When monoclinic Ge2STe(010) surface (space group P21/m, no. 11) (10.0 Å thick) is calculated with MVS, the E_vac − E_CBM is 4.05 eV.
When zinc on the gold site in orthorhombic HfAuIn (space group Cmcm, no. 63) (1/10 substitution) is calculated with DFT-PBEsol, the substitution energy E_sub is 0.99 eV.
When the (10-11) surface of Y2C electride (space group R-3m) (6.1 Å film) is calculated with WC (remark: doubtful: it includes the strain energy of another functional's geometry), the surface energy σ is 1.42 J/m^2.
We ran DFT-PBEsol on mercury on the gallium site (14-fold site) in tetragonal Ir3PtGa4 (space group P4/mmm, no. 123) (1/16 substitution) and found that its substitution energy E_sub is 2.19 eV.
When tetragonal RuNi3Al4(110) surface (space group P4/mmm, no. 123) (4.2 Å thick) is calculated with r²SCAN+rVV10, the DOS near EF (about ±0.2 eV) is 0.646 states/eV per atom.
When Zn substituting for Ni (next to 9 Ni and 3 Sn) in Ni5Sn (space group R32) (1 in 20) is calculated with DFT (LDA) (remark: doubtful: the average over energy may be far from the value at the Fermi level itself, and can even change the other way), the DOS near EF (about ±0.4 eV) is 1.327 states/eV per atom.
We ran HISS on melilite-type Be2Y2SiO7(100) surface (10.9 Å thick) and found that its calculated bandgap energy is 6.27 eV.
When cadmium on the bismuth site in tetragonal ZrPd6Bi (space group P4/mmm, no. 123) (1/4 substitution) is calculated with hybrid DFT (HSE06), the DOS near EF (about ±0.4 eV) is 0.236 states/eV per atom.